Simulation summary

The initial uptake of tricarbonyl(trimethylenemethane)ruthenium after the inhibitor methanethiol (100 Pa; a layer with a one-molecule gap in each cell wherever it stays) on bare TiN(100) surface versus an amorphous SiO2 surface with 4.1 OH per nm² (precursor supplied at 10 Pa) was studied in transition-state theory on rev-vdW-DF2//r2SCAN+rVV10 (no better than guessing on published processes) (remark: this method missed its lab check on sticking probabilities; first steps on ideal surfaces, not a film's selectivity; one patch of a glass that a learned potential made; the reference surface relaxed to a lower form; the slab has a lower form; this approach missed its lab check on selectivity; uptake on TiN(100) is rough), where its log10 of the uptake rate on TiN(100) over that on SiO2 (150 °C) equals -17.6.